[r2SCAN meta-GGA] amorphous ternary oxide containing indium and zinc in a mole ratio of 1 to 1, In atom (bonded to 6 O; 4.00 Å from the defect) at an O vacancy holding one H (charge -1; as H on metal; the missing O was bonded to 1 In and 2 Zn; nearest metals Zn at 1.7 Å, Zn at 1.9 Å, In at 2.1 Å, Zn at 3.3 Å and Zn at 3.5 Å) (remark: such values missed their lab check, which had only other elements; a learned potential made the glass; it may ionize in a larger cell; metals trap two of the electrons, and in HSE06 such forms are almost never as stable as charge +1; the sign means little, as η is near 1): ¹¹⁵In NQCC (C_Q) = -157 MHz, asymmetry parameter of the nuclear quadrupole interaction = 0.95
[RPBE] Y adatom on W(110) (remark: the same calculation in r2SCAN+rVV10 missed its lab check on barriers): lowest hopping diffusion barrier = 0.286 eV
[TASK] Zr on Si's site near the interface of Hf0.5Zr0.5O2/SiO2 on Si(001), 2.5 Å into the amorphous SiO2 from interface 4, the lower (001) face of Si against SiO2, at a site bonded to 4 O (remark: one site in one model; shallow levels aren't counted): charge state stable for all Fermi levels in the Si band gap = 0.00 e
[ωB97X-D3(BJ)] the gas-phase protolysis Al(CH3O)Cl2 + CH3OH → Al(CH3O)2Cl + HCl: S(products) − S(reactants) at 298 K and 1 bar = -22.3 J/(mol K), vibrational zero-point term in ΔrH = -10.1 kJ/mol
[r2SCAN on r2SCAN+rVV10 geometries] fluorinated monoclinic HfO2(001), with 7.6 bridging F per nm², Cl atom (in Cl3Si; bonded to Si, and to Hf of the surface) of reacted SiCl4 (split into Cl3Si (on Hf and O) and Cl (on Hf)), coverage 0.95 per nm² (remark: one of several forms of this termination; the surface is metastable, as it has a lower form; other products may be lower): ground-state Bader charge of Cl = -0.72 e, Q_Bader of Cl (final state, incl. core-hole charge) = 0.01 e, core-hole-induced increase in the adsorbate's Bader electron count (overestimates CT) = 0.16
[DD-r2SCAN] beta-Si₃N₄, V_N–Hf_Si complex, on the N site with 3 Si neighbours at a mean 1.74 Å, net spin 1 μB at charge -2 and 0 μB at charge -3 (remark: such values missed their lab check): luminescence band width at 0 K for capture of a hole by the defect with charge -3 = 0.64 eV
[HSE06 on r2SCAN geometries] amorphous multicomponent oxide with In, Ga and Zn cations in a mole ratio of 1:4:1, Ga atom (neighbours O at 1.90, 1.92, 1.97 and 2.07 Å; nearest metal In at 3.11 Å; 1.79 Å from the defect) with the most spin in its sphere at an O vacancy (charge +1; the missing O was bonded to 3 Ga; nearest metals Ga at 1.8 Å, Ga at 2.1 Å, Ga at 3.0 Å, Zn at 3.1 Å and Ga at 3.5 Å) (remark: not checked against measurements; a learned potential made the glass; this method's Ga and In couplings were 30 to 70% too small in two measured radicals; the isotropic part lacks core polarization; this form is never the stable one in HSE06): A_iso(⁶⁹Ga) = 2544 MHz, smallest-magnitude principal component of the ⁶⁹Ga HFC tensor = 2476 MHz, ⁶⁹Ga hyperfine tensor eigenvalue of second-largest magnitude = 2477 MHz, principal ⁶⁹Ga hyperfine coupling constant of largest magnitude = 2679 MHz
[TASK] N on O's site near the interface of SiO2 on Si3N4, 1.4 Å into the amorphous SiO2 from interface 2, at a site bonded to 2 Si (remark: one site in one model; the same calculation in HSE06 missed its lab check): spacing of the (q/q−1) and (q+1/q) charge transition levels, U_eff = ε(q/q−1) − ε(q+1/q), at q = 0 = 1.32 eV
[TASK] missing Ge atom close to the SiO₂/Ge(001) heterointerface, 0.8 Å into the Ge from interface 1, at a site bonded to 2 Ge + 2 O (remark: one site in one model; the defect moves or rebonds away from this site; includes a wider rearrangement of the stack; the carrier is trapped on other atoms nearby; not converged with the cell's size; the same calculation in HSE06 missed its lab check): energy of the -1/-3 charge transition level above the valence-band maximum of germanium = 0.40 eV
[HSE06 hybrid DFT] bixbyite In₂O₃ in Ia3̄, Oᵢ–Hᵢ complex, net spin 1 μB at charge 0 and 0 μB at charge -1 (remark: one charge is never the lowest (negative U); the host also self-traps holes; such values missed their lab check): luminescence band width at 0 K for capture of a hole by the defect with charge -1 = 0.39 eV
[optB88-vdW//rev-vdW-DF2] hydrogen transfer to the surface (Si₃H₈* → SiH₃SiHSiH₃* + H*) on Si-terminated C54-TiSi₂(111) with an initial F adatom density of 15.4 nm⁻², 1.36 nm² cell (remark: the same calculation in rev-vdW-DF2 missed its lab check on clean surfaces' barriers; the layer has a lower arrangement that the search missed; the surface itself rearranges; counts from the reactant's rearranged layer; the top may be too high, as its layer is in a higher form than the reactant's; may include a further rebuilding of the surface; it binds differently on the clean surface; the clean surface's value is doubtful): TS energy shift, covered minus clean surface, gas-referenced = 2.53 eV
[RPBE on r2SCAN geometries] NiSi₂ in Fm3̄m, Mn_Si (remark: not checked against measurements): Mn impurity formation energy, referenced to bulk Mn and bulk Si = -0.17 eV